{"formula": "CoCl2 surface with (10-14) orientation", "case": "reaction Co* + 2 Cl* + 2 H2O(g) → Co vacancy + Co(OH)2(g) + 2 HCl(g) at a top Co atom (originally bonded to 5 Cl), 1.49 nm² cell", "xc": "r2SCAN+rVV10", "remark": "this method missed its lab check on which materials etch", "net reaction energy per atom removed [eV]": 4.50}
{"formula": "Si2Cl6* on bixbyite In2O3(111) fluorinated with 3.4 bridging F per nm²", "case": "coverage 0.56 per nm², intact", "xc": "RPBE-D3//r2SCAN+rVV10", "remark": "not checked against measurements; at best metastable, as a reacted form is lower in r2SCAN+rVV10; a bond of the surface opens", "energy of adsorption, negative when adsorption is favorable [eV]": -0.61}
{"formula": "the aqueous cleavage of the Si-B bond of SiH2(OH)-BH3⁻ (a cluster model of boron-doped silicon) by NH2O⁻", "case": "3 further explicit waters, etchant at 1 mol/L, direct path with no adduct", "xc": "DLPNO-CCSD(T)/CBS//B3LYP-D4 plus ωB97M-V/SMD solvation", "remark": "this method missed its lab check; the change with temperature is unreliable; continuum solvation is poor at so high a charge", "log10 k (Eyring, per bond, k in s⁻¹, 80 °C, 1 M etchant)": -7.7}
{"formula": "polar Pca2₁ HfO2 containing La on 12.5% of cation sites together with compensating O-site vacancies on 3.12% of O sites", "case": "(001) film at +2% biaxial strain, one quasi-random Hf28La4O62 cell", "xc": "r2SCAN meta-GGA", "remark": "not checked against measurements; the polar phase is strongly distorted", "mean static dielectric constant at fixed strain": 27.9, "static dielectric constant normal to the film at fixed strain": 30.8, "mean electronic dielectric constant": 4.60, "static relative permittivity εr along the long axis a at constant strain": 22.6, "εb at fixed strain (static)": 30.3, "εc at fixed strain (static, polar axis)": 30.8}
{"formula": "gaseous RhCp(NMe3)", "case": "name: (cyclopentadienyl)(trimethylamine)rhodium", "xc": "G0W0@ωB97X-D3(BJ)//ωB97X-D3(BJ)", "remark": "not checked against measurements", "vertical ionization energy from occupied level 13 (counted from the HOMO, degenerate levels as one) [eV]": 12.4, "vertical ionization energy from occupied level 14 (counted from the HOMO, degenerate levels as one) [eV]": 12.8, "vertical ionization energy from occupied level 15 (counted from the HOMO, degenerate levels as one) [eV]": 13.1, "vertical ionization energy from occupied level 16 (counted from the HOMO, degenerate levels as one) [eV]": 13.5, "vertical ionization energy from occupied level 17 (counted from the HOMO, degenerate levels as one) [eV]": 13.9, "vertical ionization energy from occupied level 18 (counted from the HOMO, degenerate levels as one) [eV]": 14.7}
{"formula": "Ag_Ti defect at a depth of 4.2 Å in Si-terminated C49-TiSi2(021)", "case": "axes a < c < b", "xc": "BEEF-vdW on rescaled rev-vdW-DF2 geometries", "remark": "the same calculation in rev-vdW-DF2 missed its lab check on pure metals; the real surface would probably be partly covered by its own adatoms", "substitutional formation energy E_form (Ag supplied by solid silver, Ti removed to solid titanium) [eV]": 4.48, "segregation energy E_seg with respect to the same type of site at a depth of 4.5 Å (negative if this site is favoured) [eV]": 0.10}
{"formula": "reaction Co(iPr-dad)2* → Co(CH3CH(CH3)NCHCNCH(CH3)CH3)(iPr-dad)* + H* on Co/Si-terminated CoSi(100) precovered with 14.1 Si per nm²", "case": "1.56 nm² cell, iPr-dad: 1,4-diisopropyl-1,4-diazabutadiene", "xc": "RPBE//rev-vdW-DF2", "remark": "the surface itself rearranges", "transition-state energy relative to the gas-phase reactant [eV]": 1.23, "change in transition-state energy from the clean surface, with both energies relative to the gas [eV]": 0.17}
{"formula": "a-InGaZnO (In:Ga:Zn = 1:3:2)", "case": "O atom (bonded to 1 In, 1 Ga and 2 Zn; 2.78 Å from the defect) at an O vacancy (charge +2; the missing O was bonded to 2 Ga and 1 Zn; nearest metals Ga at 1.9 Å, Zn at 2.1 Å, Ga at 2.6 Å, Ga at 3.2 Å and Zn at 3.3 Å)", "xc": "r2SCAN meta-GGA", "remark": "such values missed their lab check; a learned potential made the glass", "¹⁷O quadrupolar coupling constant C_Q [MHz]": -4.14, "EFG asymmetry parameter η": 0.64}
{"formula": "HF-covered Si(111)-(2×2) adatom–rest-atom reconstruction (2.0 HF per nm², starting from the bare surface)", "case": "1.53 nm² cell", "xc": "r2SCAN+rVV10", "remark": "a rebuilt layer, which a real surface needn't reach; from a provisional projection", "mean ICOHP of the intact Si–Si back bonds before modification, for surface Si bonded to 1 F of the added atoms [eV]": -4.07, "mean ICOHP of the intact Si–Si back bonds after modification, for surface Si bonded to 1 added F [eV]": -4.17}
{"formula": "a-InGaZnO (In:Ga:Zn = 5:1:6)", "case": "Zn atom (neighbours O at 1.88, 1.90 and 2.13 Å; H at 1.63 Å; nearest metal Zn at 2.78 Å; 1.63 Å from the defect) at an O vacancy holding one H (charge -1; as H on metal; the missing O was bonded to 1 In and 2 Zn; nearest metals Zn at 1.9 Å, Zn at 2.0 Å, In at 2.4 Å, In at 2.7 Å and Zn at 2.8 Å)", "xc": "LAK on r2SCAN geometries", "remark": "such values missed their lab check; a learned potential made the glass; metals trap two of the electrons, and in HSE06 such forms are almost never as stable as charge +1", "nuclear quadrupole coupling constant C_Q of ⁶⁷Zn [MHz]": 29.3, "EFG asymmetry parameter η": 0.68}
{"formula": "α-quartz SiO2", "case": "complex of interstitial fluorine and sulfur incorporated on the oxygen sublattice, charge 0, spin 1/2, about C1 symmetry, nucleus: O with 2 Si at 1.61 to 1.62 Å, 2.89 Å from the atom with the most spin", "xc": "HSE06 hybrid DFT", "smallest-magnitude principal value of the ¹⁷O hyperfine tensor [MHz]": -4.28, "¹⁷O principal hyperfine coupling constant (middle by magnitude) [MHz]": -4.31, "¹⁷O A-tensor eigenvalue of largest magnitude [MHz]": -20.5, "core-polarization contribution to the ¹⁷O isotropic hyperfine coupling constant [MHz]": 4.13}
{"formula": "rutile GeO2", "case": "iron incorporated on the germanium sublattice, net spin 3 μB at charge +1 and 2 μB at charge 0", "xc": "DD-r2SCAN", "total mass-weighted distortion ΔQ (+1/0) [amu^½ Å]": 1.03, "largest single-atom relaxation between charge states +1 and 0 [Å]": 0.05}
{"formula": "a-InGaZnO (In:Ga:Zn = 2:3:1)", "case": "Ga atom (bonded to 5 O; 3.78 Å from the defect) at an O vacancy with one H 3.0 Å away (charge -1; as H on metal; the missing O was bonded to 2 Ga and 1 Zn; the metals nearest to the vacant site are Zn at 1.8 Å, In at 2.0 Å, In at 2.5 Å, Ga at 3.3 Å and Ga at 3.5 Å)", "xc": "r2SCAN meta-GGA", "remark": "not checked against measurements; a learned potential made the glass; metals trap two of the electrons, and in HSE06 such forms are almost never as stable as charge +1; includes a lasting rearrangement of the glass; without the cell's charged background, about 0.2 eV higher per unit of positive charge; with the core hole its sign may differ", "initial-state Ga 1s core-level shift (CLS) from the mean Ga binding energy in the defect-free film [eV]": -0.06, "Ga 1s binding energy shift without final-state effects, relative to the same atom in the absence of the defect [eV]": 0.09}
{"formula": "wurtzite GaN", "sg": "P63mc", "case": "Ge on Ga's site next to Mn on Ga's site, charge 0, spin 5/2, about C1 symmetry, nucleus: Mn with 4 N at 2.06 to 2.11 Å, part of the defect and with the most spin", "xc": "HSE06 hybrid DFT", "remark": "transition-metal guests' couplings missed their lab check; the orbital term is left out, and may be large", "lowest-magnitude ⁵⁵Mn principal HFCC Aii [MHz]": -106, "intermediate-magnitude principal value of the ⁵⁵Mn hyperfine tensor [MHz]": -107, "strongest principal component of the manganese-55 hyperfine interaction [MHz]": -109, "core-polarisation part of the ⁵⁵Mn Fermi contact term [MHz]": -224}
{"formula": "In-Ga-O in the amorphous phase (In:Ga at. ratio 2:1)", "case": "O atom (bonded to 3 In and 1 Ga; 3.76 Å from the defect) at an O vacancy (charge 0; the missing O was bonded to 4 In; nearest metals In at 1.6 Å, In at 2.2 Å, In at 2.2 Å, In at 2.6 Å and In at 3.6 Å)", "xc": "r2SCAN meta-GGA", "remark": "such values missed their lab check; a learned potential made the glass; the sign means little, as η is near 1", "¹⁷O quadrupolar coupling constant C_Q [MHz]": 1.41, "EFG asymmetry parameter η": 0.99}
{"formula": "a single Cu adatom at a B step (with a triangular microfacet) of Ni(111)", "xc": "r2SCAN+rVV10", "remark": "this method missed its lab check on barriers", "diffusion barrier for hops on the terrace above the step [eV]": 0.061, "Ed for hopping along the lower side of the step edge [eV]": 0.369, "step-edge crossing barrier for a downward hop, referenced to the adatom at the upper edge [eV]": 0.625, "Ehrlich–Schwöbel barrier via hopping (saddle-point energy at the step minus that on the terrace) [eV]": 0.569, "activation energy for step descent via the exchange mechanism, starting at the upper edge [eV]": 0.422, "ES barrier for descent by exchange, E_saddle(step) − E_saddle(terrace) [eV]": 0.366}
{"formula": "decomposition of RhCl(CO)2* to Rh(CO)2* + Cl* on Al/Rh-terminated RhAl(110) preloaded with 5.9 Cl/nm²", "case": "1.01 nm² cell", "xc": "r2SCAN+rVV10//rev-vdW-DF2", "remark": "the same calculation in rev-vdW-DF2 missed its lab check on clean surfaces' barriers; the saddle has no imaginary mode on a rigid slab", "transition-state energy relative to the gas-phase reactant [eV]": -2.24}
{"formula": "tetragonal Ru-Al compound Ru2Al3", "sg": "I4/mmm", "case": "zirconium incorporated on the aluminum sublattice, the lowest of the inequivalent sites, rich limits set by the pure elements or spontaneous vacancies, ignoring other compounds", "xc": "PBEsol on r2SCAN geometries", "remark": "not checked against measurements", "solution energy of Zr under Ru-rich conditions, relative to bulk Zr [eV]": -1.24, "solution energy of Zr under Al-rich conditions, relative to bulk Zr [eV]": -0.12}
{"formula": "hexagonal zirconium boride ZrB2", "sg": "P6/mmm", "case": "bound O–vacancy pair, with the vacancy on the B site,, O next to 1 B", "xc": "PBEsol on rescaled r2SCAN geometries", "remark": "not checked against measurements", "interstitial O–vacancy binding energy without zero-point correction (positive = attractive) [eV]": 3.26, "Eb(O–vacancy) for interstitial O (positive = bound, incl. r²SCAN ZPE) [eV]": 3.29}
{"formula": "the gas-phase protolysis ReF6 + HCOOH → Re(HCOO)F5 + HF", "xc": "transition-state theory with Eckart tunneling on PBE0-D3(BJ)//ωB97X-D3(BJ)", "remark": "the same calculation in ωB97M-V missed its lab check on rates; strong spin-orbit coupling is left out", "log10 of the high-pressure-limit rate constant (cm³ molecule⁻¹ s⁻¹) at 100 °C": -21.4, "log10 of the high-pressure-limit rate constant (cm³ molecule⁻¹ s⁻¹) at 200 °C": -20.1, "log10 of the high-pressure-limit rate constant (cm³ molecule⁻¹ s⁻¹) at 300 °C": -19.1, "log10 of the high-pressure-limit rate constant (cm³ molecule⁻¹ s⁻¹) at 400 °C": -18.5}
{"formula": "Sb in hcp Ru at the symmetric tilt grain boundary with boundary plane (10-11) and rotation axis [1-210]", "case": "substituting for Ru 1.9 Å from the boundary plane, one solute atom per 0.66 nm²", "xc": "r2SCAN meta-GGA", "remark": "this method missed its lab check", "E_seg relative to a substitutional site in bulk Ru (negative if bound) [eV]": -0.05}
{"formula": "NH2 adsorbate on hydroxylated α-phase Al2O3(0001) with surface densities of 5.1 nm⁻² terminal OH and 5.1 nm⁻² bridging OH", "case": "coverage 0.73 per nm², reacted: NH3 (with H from the surface, unbound)", "xc": "HSE06-D3//r2SCAN+rVV10", "remark": "not checked against measurements; other products may be lower", "adsorption energy with surface reaction, referenced to the gas-phase molecule (exothermic negative) [eV]": -1.52}
{"formula": "P-4m2 InAlP2 with 6.8×10²⁰ C atoms/cm³ occupying 6.25% of the In positions", "case": "ordered alloy, periodic array of neutral dopants, at the undoped r2SCAN lattice, site symmetry m, no spin-orbit coupling", "xc": "TASK on r2SCAN geometries", "remark": "not checked against measurements; another form is close in energy, and other methods may prefer it", "calculated mean energy of the lowest minority-channel dopant-induced gap band relative to the valence-band maximum [eV]": 1.67, "calculated lower edge of the lowest minority-spin in-gap impurity band relative to the VBM [eV]": 1.59, "calculated maximum energy of the lowest minority-spin defect band in the gap above the valence band edge [eV]": 1.71, "filling of the lowest minority-spin dopant-induced band in the energy gap [%]": 0.0, "carbon share of the lowest minority-spin impurity-derived band in the band gap [%]": 37, "weight of the lowest minority-spin in-gap impurity band on the atoms neighboring C [%]": 22}
{"formula": "monoclinic HfO2", "sg": "P2_1/c", "case": "complex of an oxygen vacancy and silicon incorporated on the hafnium sublattice, on the O site with 3 Hf neighbours at a mean 2.08 Å, net spin 1 μB at charge -1 and 0 μB at charge -2", "xc": "r2SCAN meta-GGA", "remark": "the host also self-traps holes; such energies were too low in their lab check", "vertical emission energy for recombination of a valence band hole with the defect in charge state -2 [eV]": 3.73}
{"formula": "NH2/NH-terminated β-Si3N4(0001) with 6.0 NH2 nm⁻² and 6.0 NH nm⁻²", "case": "N atom (in C12H29N3Ta; bonded to C and Ta) of the adsorbed product of the step N-H* + Ta(NtBu)(NEt2)3 → N-Ta(NtBu)(NEt2)2* + HNEt2, coverage 0.67 per nm²", "xc": "PBEsol ΔSCF on r2SCAN+rVV10 geometries", "remark": "its lab check passed, but had no case like this; the product may have lower forms", "N 1s BE (vs. E_vac of the adsorbate-free surface, one-point calibration to experiment) [eV]": 400.99, "ΔEB(N 1s) relative to the substrate line [eV]": 0.43}
{"formula": "CF3C(O)CC(CF3)O on Al/Cu-terminated η2-CuAl(001) (axis setting b < c < a)", "xc": "RPBE//rev-vdW-DF2", "remark": "the same calculation in rev-vdW-DF2 missed its lab check", "formation energy relative to H2O(g), CH4(g), HF(g) and H2(g) [eV]": 10.33}
{"formula": "Te on Se's site in free-standing monolayer MoSSe (Janus 2H)", "xc": "HSE06 hybrid DFT", "remark": "not checked against measurements", "q = 0 formation energy w.r.t. solid Te and solid Se [eV]": 0.82}
{"formula": "amorphous In-Ga-Zn oxide (In:Ga:Zn = 2:1:1)", "case": "O atom (bonded to 2 In and 1 Ga at 1.81 to 2.18 Å), defect-free, quenched sample 8", "xc": "r2SCAN with semicore states", "remark": "such values missed their lab check; a learned potential made the glass", "¹⁷O quadrupolar coupling constant C_Q [MHz]": 4.43}
{"formula": "clean GaP(110)", "case": "reaction Te(C2H5)2(g) → TeC2H5* + C2H5* (dissociative adsorption; TeC2H5 goes to the Ga atom and C2H5 to the P atom) at two bonded surface atoms (bare Ga and bare P), 1.25 nm² cell", "xc": "RPBE//r2SCAN+rVV10", "remark": "r2SCAN+rVV10 missed its lab check on barriers", "activation energy from the adsorbed state [eV]": 1.74, "barrier height measured from the separated reactants [eV]": 1.37, "reverse barrier [eV]": 1.94}
{"formula": "cubic Cu", "sg": "Fm-3m", "case": "lanthanum diffusing by the vacancy mechanism, on Cu's site, paired with a vacancy of Cu", "xc": "optB86b-vdW on r2SCAN geometries", "remark": "not checked against measurements", "migration barrier in all three dimensions [eV]": 1.20, "energy of the highest solute–vacancy exchange transition state above the lowest-energy solute–vacancy pair [eV]": 1.20, "impurity–vacancy binding energy (positive if attractive) [eV]": 1.25}
{"formula": "non-crystalline WO3", "case": "reaction W-O + H2 → W-H + H-O of one molecule with one W-O bond, at one 1.69 Å bond picked as typical, with the attacked W bonded to 5 O, and the leaving O to 1 W", "xc": "r2SCAN+rVV10", "remark": "this method missed its lab check on reaction energies; a learned potential made the glass; its cells are open ones, with large voids; the search is unsure in glasses with a metal; reducing the cations instead may be far more favourable; the attacked bond doesn't fully break", "net reaction energy E_rxn (reference: molecule in vacuum and empty glass matrix, negative values favorable) [eV]": 0.90}
{"formula": "Si-Si scission by F⁻(aq) (Si model cluster: SiH(SiH3)2-SiH3)", "case": "4 further explicit waters, etchant at 1 mol/L, associative path", "xc": "r2SCAN-D4/SMD//B3LYP-D4", "remark": "this method missed its lab check", "ΔG(separated reactants → product complex) at 25 °C [kJ/mol]": -5.8}